CNb<sub>2</sub>Pd (R-3m)
functional: HSE06
lowest Γ-point phonon frequency excluding acoustic modes (imaginary reported as negative): 79.80 cm⁻¹

Hg<sub>3</sub>SSe<sub>2</sub> (P3m1), at the lattice parameters of Cd<sub>3</sub>SSe<sub>2</sub>
functional: r²SCAN
lowest Γ-point phonon frequency excluding acoustic modes (imaginary reported as negative): 14.31 cm⁻¹

GeSi4 (I-4m2)
functional: r²SCAN
lowest Γ-point phonon frequency excluding acoustic modes (imaginary reported as negative): 89.27 cm⁻¹

AgIn<sub>2</sub>SnSr (I4mm)
functional: PBEsol
lowest Γ-point phonon frequency excluding acoustic modes (imaginary reported as negative): 47.91 cm⁻¹
basal-plane ρ<sub>e</sub>-ph at 300 K: 11.30 μΩ cm
phonon-limited electrical resistivity ρ<sub>c</sub> at 300 K: 59.69 μΩ cm
dimensionless electron–phonon coupling λ<sub>el</sub>-ph: 0.242
average distance an electron travels between collisions at 300 K: 18.15 nm

NbPd<sub>2</sub>Pt (P4/mmm)
functional: HISS
lowest Γ-point phonon frequency excluding acoustic modes (imaginary reported as negative): 111.1 cm⁻¹

Ba2CoAgC (P4/mmm)
functional: r²SCAN
lowest Γ-point phonon frequency excluding acoustic modes (imaginary reported as negative): 34.20 cm⁻¹

Sr<sub>4</sub>Te<sub>3</sub> (R-3m), under 1.5 GPa
functional: r²SCAN
lowest Γ-point phonon frequency excluding acoustic modes (imaginary reported as negative): 41.02 cm⁻¹

AlGa<sub>2</sub>Mn<sub>3</sub> (Cmmm), +4.5% shear, axes [010] and [001]
functional: PBEsol
lowest Γ-point phonon frequency excluding acoustic modes (imaginary reported as negative): 160.6 cm⁻¹